strontium zinc oxysulfide (space group Cmc21); DFT (r2SCAN); rms displacement u_rms of Sr along [100] at T = 298 K 0.088 Å; rms displacement of Sr along the b axis at 298 K 0.108 Å; root-mean-square displacement of strontium along the c axis at 298 K 0.091 Å; rms displacement u_rms of Zn along [100] at T = 298 K 0.101 Å; rms displacement of Zn along the b axis at 298 K 0.094 Å; root-mean-square displacement of zinc along the c axis at 298 K 0.092 Å
Sm3BeCrS7 (space group P63); DFT (r2SCAN); root-mean-square displacement of sulfur along the c axis at 298 K 0.084 Å; S RMS displacement ⊥ c at 298 K 0.088 Å
NaNd2IrO6 (space group P21/c); DFT (r2SCAN); rms displacement u_rms of Ir along [100] at T = 298 K 0.061 Å; rms displacement of Ir along the b axis at 298 K 0.059 Å; root-mean-square displacement of iridium along the c axis at 298 K 0.060 Å; rms displacement u_rms of O along [100] at T = 298 K 0.090 Å; rms displacement of O along the b axis at 298 K 0.083 Å; root-mean-square displacement of oxygen along the c axis at 298 K 0.090 Å
La2MnN3 (space group Immm); DFT (r2SCAN); rms displacement u_rms of La along [100] at T = 298 K 0.067 Å; rms displacement of La along the b axis at 298 K 0.067 Å; root-mean-square displacement of lanthanum along the c axis at 298 K 0.063 Å; rms displacement u_rms of Mn along [100] at T = 298 K 0.081 Å; rms displacement of Mn along the b axis at 298 K 0.057 Å; root-mean-square displacement of manganese along the c axis at 298 K 0.063 Å
NiSn(BO3)2 (space group R-3); r2SCAN+U; root-mean-square displacement of oxygen along the c axis at 298 K 0.081 Å; O RMS displacement ⊥ c at 298 K 0.065 Å
Er2(C2O4)(HPO3)2·4H2O (space group P-1); DFT (r2SCAN); rms displacement u_rms of C along [100] at T = 298 K 0.116 Å; rms displacement of C along the b axis at 298 K 0.097 Å; root-mean-square displacement of carbon along the c axis at 298 K 0.100 Å; rms displacement u_rms of P along [100] at T = 298 K 0.071 Å; rms displacement of P along the b axis at 298 K 0.079 Å; root-mean-square displacement of phosphorus along the c axis at 298 K 0.099 Å
cobalt(II) tetrachloroaluminate (space group C2/c); r2SCAN+U+rVV10; rms displacement u_rms of Cl along [100] at T = 298 K 0.163 Å; rms displacement of Cl along the b axis at 298 K 0.172 Å; root-mean-square displacement of chlorine along the c axis at 298 K 0.144 Å
BaMnO3 (space group P63cm); r2SCAN+U; root-mean-square displacement of barium along the c axis at 298 K 0.126 Å; Ba RMS displacement ⊥ c at 298 K 0.087 Å; root-mean-square displacement of manganese along the c axis at 298 K 0.075 Å; Mn RMS displacement ⊥ c at 298 K 0.073 Å; root-mean-square displacement of oxygen along the c axis at 298 K 0.093 Å; O RMS displacement ⊥ c at 298 K 0.089 Å
Sr6Se5S (space group C2/m); r2SCAN+rVV10; rms displacement u_rms of S along [100] at T = 298 K 0.098 Å; rms displacement of S along the b axis at 298 K 0.098 Å; root-mean-square displacement of sulfur along the c axis at 298 K 0.097 Å
SrMgAsF (space group P4/nmm); DFT (r2SCAN); root-mean-square displacement of strontium along the c axis at 298 K 0.104 Å; Sr RMS displacement ⊥ c at 298 K 0.099 Å; root-mean-square displacement of magnesium along the c axis at 298 K 0.110 Å; Mg RMS displacement ⊥ c at 298 K 0.088 Å; root-mean-square displacement of arsenic along the c axis at 298 K 0.095 Å; As RMS displacement ⊥ c at 298 K 0.089 Å
MgNiPdF6 (space group P42nm); r2SCAN+U; root-mean-square displacement of magnesium along the c axis at 298 K 0.077 Å; Mg RMS displacement ⊥ c at 298 K 0.084 Å; root-mean-square displacement of nickel along the c axis at 298 K 0.072 Å; Ni RMS displacement ⊥ c at 298 K 0.079 Å; root-mean-square displacement of palladium along the c axis at 298 K 0.073 Å; Pd RMS displacement ⊥ c at 298 K 0.078 Å
MnGa2MoO6 (space group C2/c); r2SCAN+U; rms displacement u_rms of Mn along [100] at T = 298 K 0.099 Å; rms displacement of Mn along the b axis at 298 K 0.073 Å; root-mean-square displacement of manganese along the c axis at 298 K 0.074 Å; rms displacement u_rms of Ga along [100] at T = 298 K 0.068 Å; rms displacement of Ga along the b axis at 298 K 0.071 Å; root-mean-square displacement of gallium along the c axis at 298 K 0.065 Å
KAs4O6Br (space group P6/mmm); r2SCAN+rVV10; root-mean-square displacement of potassium along the c axis at 298 K 0.176 Å; K RMS displacement ⊥ c at 298 K 0.169 Å; root-mean-square displacement of arsenic along the c axis at 298 K 0.127 Å; As RMS displacement ⊥ c at 298 K 0.096 Å; root-mean-square displacement of oxygen along the c axis at 298 K 0.142 Å; O RMS displacement ⊥ c at 298 K 0.123 Å
Ta2NiRuSn2 (space group I-42d); DFT (r2SCAN); root-mean-square displacement of tin along the c axis at 298 K 0.063 Å; Sn RMS displacement ⊥ c at 298 K 0.063 Å
Mg2HgTe3 (space group Cc); r2SCAN+rVV10; rms displacement u_rms of Te along [100] at T = 298 K 0.139 Å; rms displacement of Te along the b axis at 298 K 0.138 Å; root-mean-square displacement of tellurium along the c axis at 298 K 0.145 Å
Ca3CrN3 (space group Cmcm); DFT (r2SCAN); rms displacement u_rms of N along [100] at T = 298 K 0.081 Å; rms displacement of N along the b axis at 298 K 0.084 Å; root-mean-square displacement of nitrogen along the c axis at 298 K 0.088 Å
Al2TeSe4 (space group I4/m); r2SCAN+rVV10; root-mean-square displacement of aluminum along the c axis at 298 K 0.086 Å; Al RMS displacement ⊥ c at 298 K 0.113 Å; root-mean-square displacement of tellurium along the c axis at 298 K 0.096 Å; Te RMS displacement ⊥ c at 298 K 0.116 Å; root-mean-square displacement of selenium along the c axis at 298 K 0.098 Å; Se RMS displacement ⊥ c at 298 K 0.106 Å
Ba4AgCuO6 (space group Cmcm); DFT (r2SCAN); rms displacement u_rms of Ag along [100] at T = 298 K 0.075 Å; rms displacement of Ag along the b axis at 298 K 0.090 Å; root-mean-square displacement of silver along the c axis at 298 K 0.097 Å; rms displacement u_rms of Ba along [100] at T = 298 K 0.079 Å; rms displacement of Ba along the b axis at 298 K 0.090 Å; root-mean-square displacement of barium along the c axis at 298 K 0.091 Å
CsCN5 (space group P21/c); DFT (r2SCAN); rms displacement u_rms of Cs along [100] at T = 298 K 0.155 Å; rms displacement of Cs along the b axis at 298 K 0.173 Å; root-mean-square displacement of cesium along the c axis at 298 K 0.158 Å; rms displacement u_rms of C along [100] at T = 298 K 0.129 Å; rms displacement of C along the b axis at 298 K 0.133 Å; root-mean-square displacement of carbon along the c axis at 298 K 0.139 Å
double perovskite La2MgPtO6; DFT (r2SCAN); rms displacement u_rms of La along [100] at T = 298 K 0.074 Å; rms displacement of La along the b axis at 298 K 0.074 Å; root-mean-square displacement of lanthanum along the c axis at 298 K 0.074 Å; rms displacement u_rms of Mg along [100] at T = 298 K 0.070 Å; rms displacement of Mg along the b axis at 298 K 0.070 Å; root-mean-square displacement of magnesium along the c axis at 298 K 0.071 Å
NdEr3S6 (space group P21/m); DFT (r2SCAN); rms displacement u_rms of S along [100] at T = 298 K 0.085 Å; rms displacement of S along the b axis at 298 K 0.085 Å; root-mean-square displacement of sulfur along the c axis at 298 K 0.084 Å
SrTaF7 (space group P21/m); DFT (r2SCAN); rms displacement u_rms of F along [100] at T = 298 K 0.123 Å; rms displacement of F along the b axis at 298 K 0.134 Å; root-mean-square displacement of fluorine along the c axis at 298 K 0.125 Å
Y3Co2Ge3 (space group Cmcm); DFT (r2SCAN); rms displacement u_rms of Y along [100] at T = 298 K 0.081 Å; rms displacement of Y along the b axis at 298 K 0.076 Å; root-mean-square displacement of yttrium along the c axis at 298 K 0.071 Å; rms displacement u_rms of Co along [100] at T = 298 K 0.074 Å; rms displacement of Co along the b axis at 298 K 0.085 Å; root-mean-square displacement of cobalt along the c axis at 298 K 0.086 Å
Mg2Al2Te2S3 (space group P-3m1); r2SCAN+rVV10; root-mean-square displacement of sulfur along the c axis at 298 K 0.100 Å; S RMS displacement ⊥ c at 298 K 0.108 Å